Computed values

At the SevenNet-0 (machine-learned potential) level, L12 Mn₃Ge (Pm3̄m) shows a ΔE_f of -0.06 eV per atom.